Calculated properties

AlS₄W in Cmmm, +3.6% shear strain between [100] and [001]; PBEsol (remark: without LO-TO splitting); ω_max(Γ) 446 cm^-1
AsB₆P₂Sb₃ in P3m1; SevenNet-l3i5 (machine-learned potential) (remark: without LO-TO splitting); ω_max(Γ) 702 cm^-1
Cu₄NbPt in F4̄3m, +0.8% biaxial strain in the (110) plane; r2SCAN (remark: without LO-TO splitting); ω_max(Γ) 374 cm^-1
OSnTi in P3m1; r2SCAN+rVV10 (remark: without LO-TO splitting); ω_max(Γ) 489 cm^-1